{"formula": "InSiTe3", "sg": "P-31m", "xc": "r2SCAN and r2SCAN+rVV10", "static ε_r": 17.2}
{"formula": "rhombohedral La2MgGeO6", "sg": "No. 148", "xc": "DFT (r2SCAN)", "static ε_r": 25.8}